Computed values

| Formula | System | Theory | Remark | net Al growth per cycle at 400 °C [atoms/nm²] | net Cu growth per cycle at 400 °C [atoms/nm²] |
|---|---|---|---|---|---|
| thermal ALD of CuAl on Al/Cu-terminated η2-CuAl(001) (axes b < c < a) from [Cu(iPr-amd)]2, then Al(N(CH3)2)3, then H2 | doses: 10 Pa for 2 s then 100 Pa for 10 s then 100 Pa for 10 s, with 5 s purges, iPr-amd: N,N'-diisopropylacetamidinate | a mean-field microkinetic model on RPBE//rev-vdW-DF2 (worse than guessing on published processes) | this model missed its lab check; growth from the precursor alone may be false; the precursor already loosens a ligand as it lands; the model has no sink for the precursor's carbon, so any that stays limits growth; the cycles deposit an excess of the co-reactant's metal, off the film's composition, with solid C favoured; the co-reactant alone keeps depositing its own metal | 67 | 0.55 |